Computed values

triclinic In2ZnS2Se2 (No. 1) (P = 4 GPa) was studied in PET-OMat-S+D3(BJ) (machine-learned potential), where its lowest optical phonon at the zone centre (negative if imaginary) equals 70.70 cm⁻¹.
Within r2SCAN meta-GGA, tetragonal Mg2Na2AsSb (No. 99) is found to have a lattice constant a of 4.516 Å, a lattice constant c of 7.378 Å, a density of 3.214 g/cm³ and a mean distance to the nearest neighbour of 2.855 Å.
Within DFT (PBEsol), tetragonal Ag2BeGeSe4 (No. 82) is found to have a bulk modulus of 63 GPa.
Within DFT (PBEsol), orthorhombic Ta3Ge4Si2 (No. 21) is found to have a phonon-limited resistivity at 300 K of 45.9 μΩ cm.
Within r2SCAN meta-GGA, Pb2SiGe3 (Cm) is found to have a shortest distance from Ge to its first shell of neighbours of 2.403 Å and a longest distance from Ge to its first shell of neighbours of 2.745 Å.
Within HSEsol+SOC, hexagonal SrHOBr (No. 186) is found to have an electron effective mass of 0.34 electron masses.
tetragonal ZnPt6Sc (No. 123) was studied in DFT-LDA, where its volume equals 14.7 Å³ per atom.
hexagonal GaPtSc (No. 194) was studied in MACE-MPA-0 (machine-learned potential), where its formation energy equals -1.04 eV per atom.